First-principles data

Task: estimate the hybrid DFT (HSE06) result for LiMoF4 (P21/c).
Answer: largest sphere-integrated Mo moment magnitude 1.70 μ_B

Q: What does hybrid DFT (HSE06) give for MgCo5(P2O7)4 (P-1)?
A: The largest sphere-integrated Co moment magnitude is 3.00 μ_B and the largest sphere-integrated O moment magnitude is 0.20 μ_B.

Q: What does hybrid DFT (HSE06) give for Cs3Rh2O6 (R-3)?
A: The largest sphere-integrated Rh moment magnitude is 0.83 μ_B and the largest sphere-integrated O moment magnitude is 0.20 μ_B.

Task: estimate the hybrid DFT (HSE06) result for Na2CeUCl8 (P2/m).
Answer: largest sphere-integrated U moment magnitude 2.69 μ_B and largest sphere-integrated Ce moment magnitude 0.98 μ_B

Task: estimate the hybrid DFT (HSE06) result for Ba2Ag(BO3)2 (C2/m).
Answer: largest sphere-integrated Ag moment magnitude 0.45 μ_B

Q: What does hybrid DFT (HSE06) give for LaAg2O4 (C2/c)?
A: The largest sphere-integrated Ag moment magnitude is 0.46 μ_B and the largest sphere-integrated O moment magnitude is 0.13 μ_B.

Task: estimate the hybrid DFT (HSE06) result for NaHgOsO4 (Cmcm).
Answer: largest sphere-integrated Os moment magnitude 0.32 μ_B and largest sphere-integrated O moment magnitude 0.13 μ_B

Task: estimate the hybrid DFT (HSE06) result for UPuCl6 (R-3).
Answer: largest sphere-integrated Pu moment magnitude 4.73 μ_B and largest sphere-integrated U moment magnitude 2.72 μ_B

Task: estimate the hybrid DFT (HSE06) result for CuMg6CoO8 (P4/mmm).
Answer: largest sphere-integrated Co moment magnitude 2.60 μ_B and largest sphere-integrated Cu moment magnitude 0.75 μ_B

Task: estimate the hybrid DFT (HSE06) result for SrCo3O(PO4)3 (P21/m).
Answer: largest sphere-integrated Co moment magnitude 3.05 μ_B and largest sphere-integrated O moment magnitude 0.19 μ_B

Q: What does hybrid DFT (HSE06) give for ZnCoSnF6 (P312)?
A: The largest sphere-integrated Co moment magnitude is 2.66 μ_B.

Task: estimate the hybrid DFT (HSE06) result for Mn5Fe4O12 (P-1).
Answer: largest sphere-integrated Fe moment magnitude 4.02 μ_B, largest sphere-integrated Mn moment magnitude 4.01 μ_B and largest sphere-integrated O moment magnitude 0.25 μ_B